Simulation summary

At the DFT (PBE) level, α-AlF3 (R-3c) shows an orientationally averaged electronic relative permittivity εr,∞ of 1.939.